DFT results

At the PET-MAD-S 1.6 (machine-learned potential) level, rhombohedral PbSiGe2 in R3m shows a lowest ω_opt(Γ) (< 0 if imaginary) of 48.34 1/cm. At the PBE level, hexagonal NbHfN2 in P-6m2 (ε_[11-20] = -1%, uniaxial) shows a D(E) averaged from about 0.2 eV below to about 0.2 eV above EF of 0.339 states/eV per atom, an avg. Fermi velocity vF of 4.566 10⁵ m/s, an energy relative to the unstrained structure of 1.623 meV/atom and a σ_uniaxial (tensile > 0) of -4.587 GPa. According to revTPSS, CuAu-type InMg has a D(E) averaged from about 0.2 eV below to about 0.2 eV above EF of 0.389 states/eV per atom and an avg. Fermi velocity vF of 13.03 10⁵ m/s. At the LDA level, VBC in P-6m2 (+1.2% biaxial strain in the (11-20) plane) shows a cell parameter a of 2.770 Å, a lattice parameter c of 3.375 Å, a density of 5.522 g/cm³, a mean NN distance of 1.820 Å, a smallest first-neighbour distance of boron of 1.588 Å and a longest B bond length in the first coordination shell of 1.596 Å. According to PET-MAD-S 1.6 (machine-learned potential), tetragonal V2Se8I in I422 (ε_[110] = +1.5%, uniaxial) has an atomic volume of 27 Å3/atom. According to MACE-MPA-0 (machine-learned potential), tetragonal FeLaPS in P4/nmm has a lowest ω_opt(Γ) (< 0 if imaginary) of 86.37 1/cm. At the PBE level, ZrTaMn in Imma (-3% biaxial strain in the (010) plane, other dimensions held) shows a mean NN distance of 2.645 Å, a smallest first-neighbour distance of manganese of 2.541 Å and a longest Mn bond length in the first coordination shell of 3.196 Å. At the r2SCAN level, monoclinic CrSeO3F in P2_1/c shows a maximum site-projected spin moment of 2.870 μB. At the revPBE+D3(BJ) level, trigonal SnSi5C6 in P3m1 (remark: doubtful: it includes the strain energy of another functional's geometry) shows a ΔEf of 0.0 eV/atom. At the optB88-vdW level, trigonal TiSnTe4 in P-3m1 shows a calculated bandgap of 0.0 eV. At the PBE level, CuAu-type In0.5Ga0.5As shows an incompressibility of 54 GPa. According to PBE, trigonal Zr2HfN3 in P-3m1 (ε_[11-20] = +1%, uniaxial) has an atomic volume of 12 Å3/atom. According to PET-OMAD-S (machine-learned potential), BeGeBi2 in P3m1 has a ΔEf of 0.3 eV/atom. At the MACE-MPA-0 (machine-learned potential) level, orthorhombic AlBi2ScO6 in Imm2 shows an atomic volume of 13 Å3/atom. According to PBEsol, orthorhombic PtCo3Fe2 in Cmmm (ε_[001] = -1%, uniaxial) has an atomic volume of 12 Å3/atom. According to r2SCAN, Cs4ZnPAs in R3m has a density of 3.739 g/cm³, a mean NN distance of 3.048 Å, a cell parameter a of 6.227 Å, a lattice parameter c of 27.89 Å and a mean distance between the Cs site and its first-shell neighbors of 4.003 Å. At the PBE+D3(BJ) level, SnTe2 in P-3m1 (remark: without LO-TO splitting) shows an ω_max(Γ) of 146 1/cm. According to PBEsol, tetragonal Sn2HgPb2Te5 in P4mm (biaxially strained by +2% in the (001) plane) has a calculated bandgap of 0.0 eV. According to PBE, trigonal Al2InBP4 in P3m1 (remark: doubtful) has a ΔEf of -0.2 eV/atom. According to r2SCAN, hexagonal LiNiLa in P-62m (uniaxially strained by -3.6% along [0001], zero transverse strain) has a D(E) averaged from about 0.2 eV below to about 0.2 eV above EF of 0.595 states/eV per atom. According to PBEsol, rhombohedral ScIn3O6 in R3 (biaxially strained by -1.5% in the (0001) plane) has an energy relative to the unstrained structure of 5.851 meV/atom and a ⟨σ∥⟩ (tension positive) of -4.817 GPa. At the MACE-MPA-0 (machine-learned potential) level, monoclinic ordered Sc0.75In0.25N in C2/m shows a VRH shear modulus G of 130.4 GPa, a polycrystalline Young's modulus (Hill) of 316.4 GPa, an isotropic Poisson ratio (VRH) of 0.214, a speed of sound (longitudinal, polycrystalline) of 8.144 km s⁻¹, an aggregate shear-wave velocity VS of 4.915 km s⁻¹ and a θD from the mean sound velocity of 711.4 K. According to SevenNet-l3i5 (machine-learned potential), rhombohedral CrAuO2 in R-3m (keeping the AgCrO2 lattice) has a lowest ω_opt(Γ) (< 0 if imaginary) of 102.9 1/cm. At the PET-MAD-S 1.6 (machine-learned potential) level, tetragonal ordered Cs0.5Rb0.5GeI3 in P4/mmm (at 2 GPa) shows an atomic volume of 38 Å3/atom.